Computed values

Zr2NbCN2 (P-3m1, trigonal), substitutional silicon on the carbon site (Si_{C}), 11.1% Si substitution | HSEsol | density of states within about 0.4 eV of the Fermi energy: 0.253 states/eV per atom
PdSe6I2, As substituting for Se (site 2 of 3) in a sheet, 1 in 24 | rVV10 | ionization potential (IP): 5.6 eV
Cd2Zn4S3Se3 (P3m1), neutral S vacancy (site 3 of 3), 48-atom cell, from the pure elements | r²SCAN+D4 | formation energy: 4.1 eV
calcium silver iridium fluoride (CaAg2IrF8) (P2/m, monoclinic), neutral hydrogen interstitial (H_{i}), 36 atoms per supercell | r2SCAN (remark: doubtful) | spin polarization near the Fermi level: -44.60 %